Calculated properties

| Crystal | Case | Method | Remark | Result |
|---|---|---|---|---|
| Ag diffusion along the coincidence interface of Cu(111) with Si-terminated 3C-SiC(111) | coincidence-site match of 13:9 surface cells, θ = 13.9°, SiC strain -1.4%, -1.4% | r2SCAN | this method missed its lab check; an idealized interface | migration energy of the substitutional silver–copper vacancy complex along [-101] 0.74 eV; migration energy of the substitutional silver–copper vacancy complex along [1-21] 0.74 eV |
| Ag diffusion along the Σ17 (410)[001] symmetric tilt grain boundary in fcc Cu | - | PBEsol | the same calculation in r2SCAN missed its lab check | migration energy of the substitutional silver–copper vacancy complex along [001] 1.18 eV; migration energy of the substitutional silver–copper vacancy complex along [1-40] 1.71 eV |